First-principles data

HSE06 predicts that Ti2Cr2C3N (space group R-3m) (remark: doubtful: it includes the strain energy of another functional's geometry) has a formation enthalpy of -0.35 eV atom⁻¹.
PET-MAD-S 1.6 (machine-learned potential) gives TiPd₂Zn (space group I4/mmm, #139) a formation enthalpy of -0.62 eV atom⁻¹.